Calculated properties

RPBE//rev-vdW-DF2 run on reaction Al(CH3CH(CH2)CH3)3Cl* → Al(CH3CH(CH2)CH3)2Cl* + CH3CH(CH2)CH3* on Al/Cu-terminated η2-CuAl(001) (axes b < c < a) (remark: this method puts whole depositions too far uphill) finished: Δ_rE for separately adsorbed species = -0.61 eV
DFT (PBEsol) run on isolated Mg adatom on single-layer hexagonal BN, unreacted with the surface (remark: the same calculation in r2SCAN+rVV10 missed its lab check) finished: adsorption energy relative to the isolated gas-phase atom (positive = exothermic) = 0.06 eV
DD-PBE0 on HSE06 geometries run on β-Ga2O3 in C2/m, Be on Ga's site next to Si on Ga's site, charge +1, spin 1/2, on the Ga site with 4 O at a mean 1.84 Å and the Ga site with 4 O at a mean 1.84 Å, about Cs symmetry, nucleus: Ga with 6 O at 1.90 to 2.06 Å, 2.06 Å from the atom with the most spin, mean of 2 alike (remark: the isotropic part lacks core polarization) finished: gallium-69 contact hyperfine constant = -56.2 MHz, anisotropic part (A∥ − a_iso)/2 of the ⁶⁹Ga hyperfine interaction = -0.92 MHz
r2SCAN-D4//ωB97X-D3(BJ) run on gas-phase abstraction by O from the nickel complex Ni(tmeda)Cl2, yielding Ni(CH3N(CH3)CH2CHN(CH3)CH3)Cl2 and OH, tmeda: tetramethylethylenediamine (remark: the same calculation in ωB97M-V missed its lab check on transition metals' reaction enthalpies; spin-contaminated) finished: heat of reaction ΔH at 298 K = -107.2 kJ mol⁻¹
r2SCAN on HSE06 geometries run on monoclinic ZrO2 in P21/c, Hf on Zr's site next to Y on Zr's site, charge +1, spin 1, about C1 symmetry, nucleus: Zr with 7 O at 2.09 to 2.18 Å, 2.18 Å from the atom with the most spin (remark: the sign means little, as η is near 1) finished: e²qQ/h (⁹¹Zr) = 21.7 MHz
rev-vdW-DF2 run on reaction CHC(O)O* + O* → CC(O)O* + OH* on the Rh(100) surface finished: d_TS(C-H), breaking bond = 1.35 Å, d(H–O) at the transition state for the incipient bond = 1.28 Å, magnitude of the imaginary frequency at the transition state in the rigid-slab approximation = 1505 cm⁻¹, transition-state net Bader charge of the adsorbate = -1.32 e, E_ZPE(TS) − E_ZPE(IS) = -0.12 eV
PBE0-D3(BJ)//ωB97X-D3(BJ) run on the gas-phase dissociation BPhCl2 → BCl2 + Ph (remark: not checked against measurements) finished: BDE at 0 K = 4.97 eV
LAK ΔSCF on r2SCAN geometries run on a-InZnO (In:Zn = 1:3), O atom (neighbours Zn at 1.88 Å (which has 4 O), Zn at 1.95 Å (4 O), Zn at 1.96 Å (4 O)), pristine, quenched model 5 (remark: not checked against measurements; a learned potential made the glass) finished: O 1s core-level binding energy shift relative to the O average in the defect-free film = -0.24 eV
r2SCAN on r2SCAN+rVV10 geometries run on bare cubic TaN(100), distorted, C atom (bonded to 2 H and 2 C) of intact adsorbed EtCOOH, coverage 0.65 per nm² (remark: the thin slab distorts; the surface is metastable, as it has a lower form; at best metastable, as a reacted form is lower) finished: initial-state Bader charge of C (no core hole) = 0.01 e
HSE06 ΔSCF on r2SCAN+rVV10 geometries run on amorphous InGaZnO4 with 6.9 OH per nm², surface O atom (bonded to Ga, and to Si of the adsorbate; 0.9 Å below the adsorbate-free surface's top heavy atom) beside the adsorbed product of the step O-Si(OEt)3* + H2O → O-Si(OH)(OEt)2* + EtOH (earlier: Si(OEt)4 binds at O-H and loses OEt as EtOH), coverage 0.86 per nm² (remark: its lab check passed, but had no case like this; one small patch, and a learned potential made the glass; the surface is metastable, as it has a lower form; the product may have lower forms) finished: O 1s binding energy (referenced to the vacuum level of the adsorbate-free surface, calibrated to one measured line) = 535.36 eV, XPS chemical shift of O 1s from the substrate component = 0.82 eV
RPBE//r2SCAN+rVV10 run on m-HfO2(-111) (clean), reaction CCTBA → CO* + C11H10Co2O5* (dissociative adsorption), A = 1.31 nm² per surface cell (remark: not checked against measurements; a more strongly bound state lies off this path) finished: adsorption energy before reaction (negative if bound) = 0.65 eV
transition-state theory on RPBE with r2SCAN+rVV10's prefactor run on single Mn adatom on the adsorbate-free W-terminated WC(0001) face (remark: the same calculation in r2SCAN+rVV10 missed its lab check on barriers; functionals disagree on its spin; only a scale, as the barrier is under 3 kT) finished: adatom hop rate per path along the easy diffusion direction at 250 °C = 1.1e+11 s⁻¹, adatom hop rate per path along the easy diffusion direction at 400 °C = 1.9e+11 s⁻¹
ωB97M-V/SMD//B3LYP-D4 with no outer waters run on [MoO(HPO4)(H2O)4] (solvent: water), distorted octahedral, singlet, ligand bound by 1 phosphoryl O, protonated at phosphoryl O; ligand, in any protonation state: phosphate finished: highest occupied molecular orbital (HOMO) energy = -7.845 eV, E_LUMO (possibly a diffuse state) = 0.538 eV, implicit solvation energy = -336.5 kJ mol⁻¹, total dipole moment = 25.97 D
DFT (PBEsol) run on α-cristobalite SiO2(101) surface with 4.9 single silanol groups per nm², band of the antisymmetric C-H stretch of CH3 bonded to Hf (2 modes per cell) at the reacting site after the step O-H* + Hf(MeCp)2Me(OMe) → O-Hf(MeCp)2Me* + MeOH, in-plane cell area of 1.6 nm² (remark: such values missed their lab check in r2SCAN+rVV10; the product may have lower forms) finished: intensity-weighted centroid of the harmonic frequencies = 3018 cm⁻¹
a mean-field microkinetic model on r2SCAN+rVV10//rev-vdW-DF2 (worse than guessing on published processes) run on thermal atomic layer deposition of Pt on Pt(111) from PtF6 and HCHO, with PtF6 dosed first, doses: 10 Pa for 2 s then 100 Pa for 10 s, with 5 s purges (remark: this model missed its lab check; etching; that may be false, as this functional puts deposition too far uphill) finished: net Pt GPC at 400 °C = -0.29 atoms/nm²
r2SCAN ΔSCF run on wurtzite AlN in P63mc, Ge on Al's site next to Sc on Al's site, charge +1, atom: Sc with 4 N at 2.03 to 2.08 Å, part of the defect (remark: such values missed their lab check, which had only other elements) finished: ΔE_B(Sc 2p) relative to Sc_Al (q = 0) = 0.58 eV, Sc 2p BE shift due to initial-state effects, relative to the Sc-on-Al defect at q = 0 = 0.60 eV, final-state component of the Sc 2p CLS (vs. Sc_Al with q = 0) = -0.02 eV
HSE06+D3(BJ) run on interstitial H near the interface of amorphous Al2O3 on SnO(001), 0.4 Å into the amorphous Al2O3 from interface 1, bonded to 1 O at charge +1, bonded to 1 Sn at charge -1, Fermi level at the VBM of SnO, against H2 molecules (remark: one site in one model; its depth differs with its charge; not checked against measurements) finished: formation energy, charge state -1 = 1.17 eV
rev-vdW-DF2 run on SiH2Cl2 adsorbed on Si-terminated MnP-type RhSi(011) (axes b < a < c) precovered with 17.7 F per nm², 1.58 nm² cell (remark: the surface itself rearranges; the layer rearranges into a lower form than its reference; an adsorbed state may be short-lived; the layer has a lower arrangement that the search missed; may include a further rebuilding of the surface) finished: net QTAIM charge on the adsorbate = 0.04 e, Δφ on adsorption = -0.18 eV, maximum harmonic vibrational wavenumber of the adsorbate = 2233 cm⁻¹
DFT (r2SCAN) run on a-GaZnO (Ga:Zn = 1:5), Zn atom (bonded to 4 O; 3.47 Å from the defect) at an O vacancy holding two H (charge 0; as two H on metals; the missing O was bonded to 1 Ga and 3 Zn; nearest metals Ga at 1.6 Å, Zn at 2.1 Å, Zn at 2.2 Å, Zn at 3.0 Å and Zn at 3.5 Å) (remark: not checked against measurements; a learned potential made the glass; includes a lasting rearrangement of the glass; with the core hole its sign may differ) finished: initial-state contribution to the Zn 1s binding energy shift from the average over Zn atoms in the defect-free film = -0.37 eV, initial-state Zn 1s core-level binding energy shift relative to the same atom in the defect-free structure = 0.02 eV
DD-r2SCAN + one-dimensional multiphonon theory with HSE06 coupling run on zincblende Si0.5Ge0.5, P–vacancy complex (PSi–VSi), alloy with ordered site occupancy, spin-only moment 2 μ_B at charge state -1, 1 μ_B at charge state -2 (remark: the same atoms are lower as another defect; the spin is unsure; from an extrapolated curve; such values missed their lab check badly, and real capture can be far faster) finished: direct multiphonon-emission cross section for conduction-band electron capture at 300 K, q = -1 = 2.8e-16 cm²
B3LYP-D4/C-PCM with no outer waters run on [Pd(C2H3O2)2(H2O)2] (solvent: water), square planar, singlet, ligand bound by 2 carboxyl O; ligand, in any protonation state: acetate finished: Pd–O(carboxyl) bond length = 2.021 Å, Pd–O(H2O) bond length = 2.050 Å
HISS run on Ge dangling bond with two Ge and one O back bonds near the Ge(001)/HfO2 interface, 0.4 Å into the Ge from interface 2, the lower (001) face of Ge against HfO2, total charge -1, reaction: Ge-H + H in a bond of the channel → bare Ge + H2 (remark: one path at one site in one model; the bonds that change differ from those named; may include a change elsewhere in the stack; the reactants have a lower arrangement; not checked against measurements) finished: energy of the initial state relative to the neutral dangling bond alone, H2 in the gas and an electron at the conduction edge of Ge = 0.30 eV
rev-vdW-DF2 run on bare Ru(0001), band of the symmetric Ru-Si stretch of Si bonded to three Ru (one mode per cell) at the reacting site after the step SiH2Cl* → SiH2* + Cl* (earlier: SiH2Cl2 dissociates at its bond to Cl), 1.0 nm² cell (remark: not checked against measurements; two H had left the Si atom beforehand, which the equation doesn't show; the product may have lower forms) finished: integrated IR absorption intensity per cell, polarised along the surface normal = 0.1 km/mol
RPBE//r2SCAN+rVV10 run on bulk solid FeF3 in R-3c, etch reaction FeF3(s) + HCl(g) → FeF2Cl(g) + HF(g) (remark: only r2SCAN+rVV10 has a lab check's verdict) finished: ΔE_overall per atom removed = 0.95 eV
DFT (r2SCAN) run on an extra Ir atom in porous organosilicate glass (SiCOH) with two methyl groups to three Si, charge +1, mean over cells (remark: the glass is a bond-switching model; a saddle is unconfirmed) finished: Bader net charge q_B of Ir at the top of the migration barrier = 0.34 e, total spin moment at the transition state (TS) of the hop = 0.0 μB, shortest interatomic distance to Ir at the migration transition state = 1.56 Å, deformation energy of the glass at the diffusion transition state = 7.66 eV
DD-PBE0 on HSE06 geometries run on tetragonal rutile tin dioxide, Sc atom occupying a Sn lattice site (ScSn), charge +1, spin 1, about C2v symmetry, nucleus: Sn with 6 O at 2.06 to 2.08 Å, 3.61 Å from the atom with the most spin, mean of 4 alike (remark: the isotropic part lacks core polarization) finished: isotropic component of the tin-119 hyperfine tensor = 11.8 MHz, anisotropic ¹¹⁹Sn hyperfine coupling constant b (A∥ = a + 2b) = -0.64 MHz
optB86b-vdW on r2SCAN geometries run on IrAl in Pm-3m, K on Al's site (remark: not checked against measurements; may not be converged with the cell's size) finished: K impurity formation energy, referenced to bulk K and bulk Al = 5.16 eV
r2SCAN+rVV10//rev-vdW-DF2 run on reaction MoH2Cp2* → MoH2(Cp)* + (Cp)* on Mo(321) precovered with 1.8 (Cp) per nm², in-plane cell area 1.67 nm² (remark: the same calculation in rev-vdW-DF2 missed its lab check on clean surfaces' barriers; the barrier may be far too high, as the path may not begin at the reactant's lowest pose; any barrier to entering the layer is left out) finished: apparent activation barrier, referenced to the gas-phase reactant = -3.29 eV
r2SCAN+rVV10 with HSE06 band edges run on ordered Mg0.5Zn0.5Se in P-4m2, tetragonal, Ni atom occupying a Mg lattice site (NiMg), atomically ordered alloy (remark: less sure for a partly filled d or f shell; the host's gap may be too narrow; this method missed its lab check) finished: donor level (+1/0) above E_v = 0.54 eV, donor level (+1/0) below E_c = 2.40 eV, acceptor level (0/-1) above E_v = 2.28 eV, acceptor level (0/-1) below E_c = 0.67 eV
hybrid DFT (HSE06) run on 4H-silicon carbide, Sc–Si complex (ScSi–SiC), 4H polytype, charge 0, spin 1/2, on the quasi-cubic site of C and the quasi-cubic site of Si, about C3v symmetry, nucleus: C with 4 Si at 1.86 to 1.89 Å, 3.18 Å from the atom with the most spin, mean of 6 alike finished: smallest-magnitude principal value of the ¹³C hyperfine tensor = -1.00 MHz, intermediate-magnitude principal value of the ¹³C hyperfine tensor = -1.29 MHz, principal ¹³C hyperfine coupling constant of largest magnitude = -1.72 MHz, core spin-polarisation contribution to the ¹³C Fermi contact term = 0.04 MHz
DD-PBE0 on HSE06 geometries run on β-silicon nitride, C–Mg complex (CN–MgSi), S = 1/2 center of charge 0 and roughly C1 symmetry, on the N site coordinated by 3 Si at 1.73 Å on average finished: total spin population on the C atoms = 0.68 electrons, total spin population on the Mg atoms = 0.05 electrons, total spin population on the N atoms = 0.21 electrons, total spin population on the Si atoms = 0.05 electrons
CCSD(T)//ωB97X-D3(BJ) run on gas-phase dissociative ionization e⁻ + SbH(NEtMe)2 → SbH(NEtMe)⁺ + NEtMe + 2 e⁻ (remark: not checked against measurements) finished: reaction threshold energy from thermochemistry at 0 K = 8.78 eV